{"formula": "amorphous In-Ga-Zn oxide (In:Ga:Zn = 2:1:3)", "case": "H atom (neighbours In at 1.84 Å (which has 4 O), In at 2.34 Å (5 O); nearest O at 2.51 and 2.78 Å) at an O vacancy holding one H (charge +1; as H on metal; the missing O was bonded to 2 In, 1 Ga and 1 Zn; nearest metals In at 2.1 Å, In at 2.3 Å, Ga at 2.3 Å, Zn at 3.0 Å and Zn at 3.4 Å)", "xc": "HSE06 on r2SCAN geometries", "remark": "such values missed their lab check, which had only other elements; a learned potential made the glass", "C_Q (e²qQ/h) of ²H [MHz]": 0.040, "EFG tensor asymmetry": 0.21}
{"formula": "low-density amorphous structure of InGaZnO4 at 5.53 grams per cubic centimetre", "case": "H atom (of a hydroxyl; nearest O at 0.982 and 1.89 Å; its O has In at 2.13 Å (which has 5 O), In at 2.16 Å (6 O)) at interstitial H (charge -1; as a hydroxyl; nearest metals Zn at 2.3 Å, In at 2.5 Å, In at 2.6 Å, In at 3.0 Å and Ga at 3.5 Å)", "xc": "LAK on r2SCAN geometries", "remark": "such values missed their lab check, which had only other elements; a learned potential made the glass; metals trap two of the electrons, and in HSE06 such forms are almost never as stable as charge +1; includes a lasting rearrangement of the glass", "C_Q (e²qQ/h) of ²H [MHz]": 0.240, "EFG tensor asymmetry": 0.03}
{"formula": "amorphous In-Ga-Zn-O (In:Ga:Zn = 3:1:2)", "case": "H atom (neighbours Zn at 1.66 Å (which has 3 O), In at 2.02 Å (4 O); nearest O at 2.58 and 2.76 Å) at an O vacancy holding one H (charge +1; as H on metal; the missing O was bonded to 3 In and 1 Zn; nearest metals Zn at 1.8 Å, In at 2.1 Å, In at 2.5 Å, In at 2.6 Å and Zn at 3.6 Å)", "xc": "HSE06 on r2SCAN geometries", "remark": "such values missed their lab check, which had only other elements; a learned potential made the glass", "C_Q (e²qQ/h) of ²H [MHz]": 0.059, "EFG tensor asymmetry": 0.17}
{"formula": "amorphous In-Ga-Zn-O (In:Ga:Zn = 1:3:6)", "case": "H atom (neighbours Zn at 1.58 Å (which has 3 O), Zn at 1.68 Å (4 O); nearest O at 2.51 and 2.51 Å) at an O vacancy holding two H (charge 0; as two H on metals; the missing O was bonded to 1 Ga and 3 Zn; nearest metals Ga at 1.9 Å, Zn at 2.0 Å, Zn at 2.0 Å, Zn at 2.3 Å and Ga at 3.4 Å)", "xc": "LAK on r2SCAN geometries", "remark": "such values missed their lab check, which had only other elements; a learned potential made the glass", "C_Q (e²qQ/h) of ²H [MHz]": 0.071, "EFG tensor asymmetry": 0.48}
{"formula": "amorphous ternary oxide containing indium and zinc in a mole ratio of 1 to 3", "case": "H atom (of a hydroxyl; nearest O at 0.983 and 1.85 Å; its O has Zn at 1.93 Å (which has 4 O), Zn at 2.06 Å (3 O), In at 2.34 Å (6 O)) at interstitial H (charge -1; as a hydroxyl; nearest metals Zn at 2.2 Å, Zn at 2.4 Å, Zn at 2.4 Å, In at 2.6 Å and Zn at 2.7 Å)", "xc": "HSE06 on r2SCAN geometries", "remark": "such values missed their lab check, which had only other elements; a learned potential made the glass; it may ionize in a larger cell; metals trap two of the electrons, and in HSE06 such forms are almost never as stable as charge +1; includes a lasting rearrangement of the glass", "C_Q (e²qQ/h) of ²H [MHz]": 0.237, "EFG tensor asymmetry": 0.08}
{"formula": "amorphous In-Ga-Zn-O (In:Ga:Zn = 2:2:1)", "case": "H atom (of a hydroxyl; nearest O at 0.986 and 1.67 Å; its O has In at 2.23 Å (which has 6 O), In at 2.25 Å (6 O)) at interstitial H (charge -1; as a hydroxyl; nearest metals Ga at 2.3 Å, In at 2.6 Å, In at 2.7 Å, Ga at 2.7 Å and In at 2.9 Å)", "xc": "HSE06 on r2SCAN geometries", "remark": "such values missed their lab check, which had only other elements; a learned potential made the glass; the structure isn't a minimum in HSE06; metals trap two of the electrons, and in HSE06 such forms are almost never as stable as charge +1", "C_Q (e²qQ/h) of ²H [MHz]": 0.221, "EFG tensor asymmetry": 0.05}
{"formula": "amorphous In-Ga-Zn-O (In:Ga:Zn = 4:2:3)", "case": "H atom (neighbours Ga at 1.58 Å (which has 3 O), In at 2.41 Å (5 O); nearest O at 2.64 and 2.73 Å) at an O vacancy holding one H (charge +1; as H on metal; the missing O was bonded to 1 In, 1 Ga and 1 Zn; nearest metals Ga at 2.0 Å, Zn at 2.0 Å, In at 2.2 Å, In at 3.2 Å and In at 3.3 Å)", "xc": "LAK on r2SCAN geometries", "remark": "such values missed their lab check, which had only other elements; a learned potential made the glass; includes a lasting rearrangement of the glass", "C_Q (e²qQ/h) of ²H [MHz]": 0.075, "EFG tensor asymmetry": 0.08}
{"formula": "amorphous In2O3", "case": "H atom (of a hydroxyl; nearest O at 0.996 and 1.78 Å; its O has In at 2.24 Å (which has 6 O), In at 2.26 Å (6 O), In at 2.27 Å (6 O)) at interstitial H (charge -1; as a hydroxyl; nearest metals In at 2.9 Å, In at 2.9 Å, In at 2.9 Å, In at 3.0 Å and In at 3.0 Å)", "xc": "HSE06 on r2SCAN geometries", "remark": "such values missed their lab check, which had only other elements; a learned potential made the glass; it may ionize in a larger cell; metals trap two of the electrons, and in HSE06 such forms are almost never as stable as charge +1; includes a lasting rearrangement of the glass", "C_Q (e²qQ/h) of ²H [MHz]": 0.207, "EFG tensor asymmetry": 0.01}
{"formula": "amorphous ternary oxide containing indium and zinc in a mole ratio of 1 to 1", "case": "H atom (of a hydroxyl; nearest O at 0.972 and 2.39 Å; its O has Zn at 2.04 Å (which has 4 O), Zn at 2.12 Å (4 O), Zn at 2.21 Å (5 O)) at interstitial H (charge -1; as a hydroxyl; nearest metals Zn at 2.4 Å, Zn at 2.6 Å, Zn at 2.7 Å, Zn at 2.7 Å and Zn at 2.9 Å)", "xc": "HSE06 on r2SCAN geometries", "remark": "such values missed their lab check, which had only other elements; a learned potential made the glass; it may ionize in a larger cell; metals trap two of the electrons, and in HSE06 such forms are almost never as stable as charge +1; includes a lasting rearrangement of the glass", "C_Q (e²qQ/h) of ²H [MHz]": 0.285, "EFG tensor asymmetry": 0.06}
{"formula": "amorphous In-Ga-Zn-O (In:Ga:Zn = 2:1:2)", "case": "H atom (neighbours Zn at 1.60 Å (which has 3 O), In at 2.18 Å (5 O); nearest O at 2.60 and 2.85 Å) at an O vacancy holding one H (charge +1; as H on metal; the missing O was bonded to 2 In, 1 Ga and 1 Zn; nearest metals Zn at 1.9 Å, In at 2.2 Å, Ga at 2.4 Å, In at 2.6 Å and Zn at 3.1 Å)", "xc": "LAK on r2SCAN geometries", "remark": "such values missed their lab check, which had only other elements; a learned potential made the glass", "C_Q (e²qQ/h) of ²H [MHz]": 0.067, "EFG tensor asymmetry": 0.12}
{"formula": "amorphous ternary oxide containing gallium and zinc in a mole ratio of 5 to 1", "case": "H atom (neighbours Ga at 1.55 Å (which has 3 O), Zn at 1.98 Å (3 O); nearest O at 2.44 and 2.56 Å; H at 2.29 Å) at an O vacancy holding two H (charge 0; as two H on metals; the missing O was bonded to 2 Ga and 2 Zn; nearest metals Zn at 1.8 Å, Ga at 2.0 Å, Ga at 2.1 Å, Zn at 2.3 Å and Ga at 3.3 Å)", "xc": "r²SCAN", "remark": "such values missed their lab check, which had only other elements; a learned potential made the glass", "C_Q (e²qQ/h) of ²H [MHz]": 0.087, "EFG tensor asymmetry": 0.07}
{"formula": "amorphous In-Ga-Zn-O (In:Ga:Zn = 3:1:1)", "case": "H atom (neighbours In at 1.85 Å (which has 4 O), In at 2.04 Å (4 O); nearest O at 2.68 and 2.85 Å) at an O vacancy holding one H (charge +1; as H on metal; the missing O was bonded to 2 In and 1 Zn; nearest metals In at 1.9 Å, In at 2.2 Å, Zn at 3.0 Å, Ga at 3.2 Å and In at 3.7 Å)", "xc": "LAK on r2SCAN geometries", "remark": "such values missed their lab check, which had only other elements; a learned potential made the glass; includes a lasting rearrangement of the glass", "C_Q (e²qQ/h) of ²H [MHz]": 0.063, "EFG tensor asymmetry": 0.08}
{"formula": "amorphous In-Ga-Zn-O (In:Ga:Zn = 2:1:1)", "case": "H atom (neighbours Ga at 1.64 Å (which has 4 O), In at 2.34 Å (2 O); nearest O at 2.60 and 2.64 Å) at an O vacancy holding one H (charge -1; as H on metal; the missing O was bonded to 1 In, 1 Ga and 1 Zn; nearest metals In at 2.2 Å, In at 2.6 Å, Ga at 3.3 Å, Zn at 3.6 Å and Ga at 3.8 Å)", "xc": "r²SCAN", "remark": "such values missed their lab check, which had only other elements; a learned potential made the glass; it may ionize in a larger cell; metals trap two of the electrons, and in HSE06 such forms are almost never as stable as charge +1; includes a lasting rearrangement of the glass", "C_Q (e²qQ/h) of ²H [MHz]": 0.059, "EFG tensor asymmetry": 0.12}
{"formula": "amorphous In-Ga-Zn oxide (In:Ga:Zn = 4:1:1)", "case": "H atom (of a hydroxyl; nearest O at 0.974 and 1.88 Å; its O has In at 2.06 Å (which has 5 O), In at 2.12 Å (6 O)) at interstitial H (charge -1; as a hydroxyl; nearest metals Zn at 2.2 Å, In at 2.4 Å, In at 2.6 Å, Ga at 2.7 Å and Zn at 3.2 Å)", "xc": "HSE06 on r2SCAN geometries", "remark": "such values missed their lab check, which had only other elements; a learned potential made the glass; the structure isn't a minimum in HSE06; metals trap two of the electrons, and in HSE06 such forms are almost never as stable as charge +1; includes a lasting rearrangement of the glass", "C_Q (e²qQ/h) of ²H [MHz]": 0.263, "EFG tensor asymmetry": 0.09}
{"formula": "amorphous In-Ga-Zn-O (In:Ga:Zn = 10:1:1)", "case": "H atom (of a hydroxyl; nearest O at 0.972 and 2.59 Å; its O has Zn at 2.06 Å (which has 4 O), In at 2.24 Å (6 O), In at 2.30 Å (6 O)) at interstitial H (charge -1; as a hydroxyl; nearest metals Zn at 2.5 Å, In at 2.6 Å, In at 2.7 Å, In at 3.4 Å and In at 3.6 Å)", "xc": "LAK on r2SCAN geometries", "remark": "such values missed their lab check, which had only other elements; a learned potential made the glass; it may ionize in a larger cell; metals trap two of the electrons, and in HSE06 such forms are almost never as stable as charge +1; includes a lasting rearrangement of the glass", "C_Q (e²qQ/h) of ²H [MHz]": 0.286, "EFG tensor asymmetry": 0.02}
{"formula": "amorphous Ga-Zn oxide (Ga:Zn = 1:2)", "case": "H atom (neighbours Zn at 1.66 Å (which has 3 O), Zn at 1.68 Å (4 O); nearest O at 2.66 and 2.73 Å) at an O vacancy holding two H (charge 0; as two H on metals; the missing O was bonded to 2 Ga and 1 Zn; nearest metals Ga at 1.8 Å, Zn at 2.0 Å, Zn at 2.5 Å, Zn at 2.6 Å and Zn at 3.5 Å)", "xc": "LAK on r2SCAN geometries", "remark": "such values missed their lab check, which had only other elements; a learned potential made the glass; includes a lasting rearrangement of the glass", "C_Q (e²qQ/h) of ²H [MHz]": 0.056, "EFG tensor asymmetry": 0.65}
{"formula": "amorphous Ga2O3", "case": "H atom (neighbours Ga at 1.57 Å (which has 3 O), Ga at 2.17 Å (4 O); nearest O at 2.40 and 2.50 Å) at interstitial H (charge -1; as H on metal; nearest metals Ga at 1.6 Å, Ga at 2.2 Å, Ga at 2.5 Å, Ga at 2.6 Å and Ga at 3.2 Å)", "xc": "r²SCAN", "remark": "such values missed their lab check, which had only other elements; a learned potential made the glass; usually not the lowest form at this charge; includes a lasting rearrangement of the glass", "C_Q (e²qQ/h) of ²H [MHz]": 0.074, "EFG tensor asymmetry": 0.22}
{"formula": "amorphous In-Ga-Zn oxide (In:Ga:Zn = 1:1:2)", "case": "H atom (neighbours Zn at 1.64 Å (which has 3 O), Ga at 2.02 Å (4 O); nearest O at 2.39 and 2.65 Å) at an O vacancy holding one H (charge -1; as H on metal; the missing O was bonded to 1 In, 1 Ga and 2 Zn; nearest metals In at 1.7 Å, In at 2.1 Å, Zn at 2.2 Å, Ga at 2.7 Å and Zn at 3.2 Å)", "xc": "HSE06 on r2SCAN geometries", "remark": "such values missed their lab check, which had only other elements; a learned potential made the glass; metals trap two of the electrons, and in HSE06 such forms are almost never as stable as charge +1; includes a lasting rearrangement of the glass", "C_Q (e²qQ/h) of ²H [MHz]": 0.059, "EFG tensor asymmetry": 0.25}
{"formula": "amorphous ternary oxide containing indium and gallium in a mole ratio of 1 to 2", "case": "H atom (of a hydroxyl; nearest O at 0.980 and 1.88 Å; its O has In at 2.13 Å (which has 6 O), In at 2.17 Å (6 O)) at interstitial H (charge +1; as a hydroxyl; nearest metals Ga at 2.4 Å, In at 2.5 Å, Ga at 2.6 Å, In at 2.7 Å and Ga at 2.8 Å)", "xc": "r²SCAN", "remark": "such values missed their lab check, which had only other elements; a learned potential made the glass", "C_Q (e²qQ/h) of ²H [MHz]": 0.244, "EFG tensor asymmetry": 0.08}
{"formula": "amorphous ternary oxide containing indium and gallium in a mole ratio of 1 to 1", "case": "H atom (of a hydroxyl; nearest O at 1.038 and 1.46 Å; its O has Ga at 1.86 Å (which has 4 O), In at 2.14 Å (5 O)) at interstitial H (charge +1; as a hydroxyl; nearest metals Ga at 2.4 Å, In at 2.7 Å, Ga at 2.8 Å, In at 2.9 Å and In at 3.1 Å)", "xc": "HSE06 on r2SCAN geometries", "remark": "such values missed their lab check, which had only other elements; a learned potential made the glass; includes a lasting rearrangement of the glass", "C_Q (e²qQ/h) of ²H [MHz]": 0.122, "EFG tensor asymmetry": 0.15}
{"formula": "amorphous In-Ga-Zn-O (In:Ga:Zn = 1:3:2)", "case": "H atom (of a hydroxyl; nearest O at 1.017 and 1.61 Å; its O has Ga at 1.96 Å (which has 4 O), Zn at 1.99 Å (4 O), Zn at 2.14 Å (4 O)) at interstitial H (charge -1; as a hydroxyl; nearest metals Ga at 2.4 Å, Zn at 2.5 Å, Zn at 2.5 Å, Zn at 2.7 Å and Ga at 2.7 Å)", "xc": "r²SCAN", "remark": "such values missed their lab check, which had only other elements; a learned potential made the glass; metals trap two of the electrons, and in HSE06 such forms are almost never as stable as charge +1; includes a lasting rearrangement of the glass", "C_Q (e²qQ/h) of ²H [MHz]": 0.156, "EFG tensor asymmetry": 0.04}
{"formula": "amorphous ternary oxide containing indium and zinc in a mole ratio of 1 to 5", "case": "H atom (neighbours Zn at 1.63 Å (which has 3 O), Zn at 1.72 Å (3 O); nearest O at 2.42 and 2.96 Å) at an O vacancy holding one H (charge +1; as H on metal; the missing O was bonded to 4 Zn; nearest metals Zn at 1.9 Å, Zn at 2.0 Å, Zn at 2.0 Å, Zn at 2.8 Å and Zn at 3.1 Å)", "xc": "HSE06 on r2SCAN geometries", "remark": "such values missed their lab check, which had only other elements; a learned potential made the glass", "C_Q (e²qQ/h) of ²H [MHz]": 0.056, "EFG tensor asymmetry": 0.65}
{"formula": "amorphous In-Ga-Zn oxide (In:Ga:Zn = 1:1:4)", "case": "H atom (neighbours Zn at 1.64 Å (which has 3 O), Zn at 1.73 Å (3 O); nearest O at 2.80 and 2.86 Å) at an O vacancy holding one H (charge +1; as H on metal; the missing O was bonded to 4 Zn; nearest metals Zn at 2.1 Å, Zn at 2.3 Å, Zn at 2.4 Å, Zn at 2.6 Å and Zn at 3.3 Å)", "xc": "LAK on r2SCAN geometries", "remark": "such values missed their lab check, which had only other elements; a learned potential made the glass; includes a lasting rearrangement of the glass", "C_Q (e²qQ/h) of ²H [MHz]": 0.057, "EFG tensor asymmetry": 0.49}
{"formula": "amorphous In-Ga-Zn-O (In:Ga:Zn = 5:1:6)", "case": "H atom (neighbours Zn at 1.71 Å (which has 3 O), In at 2.00 Å (4 O), In at 2.03 Å (4 O); nearest O at 2.69 and 2.70 Å) at an O vacancy holding one H (charge -1; as H on metal; the missing O was bonded to 2 In and 2 Zn; nearest metals Zn at 1.9 Å, In at 2.1 Å, In at 2.1 Å, Zn at 2.5 Å and In at 3.2 Å)", "xc": "LAK on r2SCAN geometries", "remark": "such values missed their lab check, which had only other elements; a learned potential made the glass; it may ionize in a larger cell; metals trap two of the electrons, and in HSE06 such forms are almost never as stable as charge +1; the sign means little, as η is near 1", "C_Q (e²qQ/h) of ²H [MHz]": -0.041, "EFG tensor asymmetry": 1}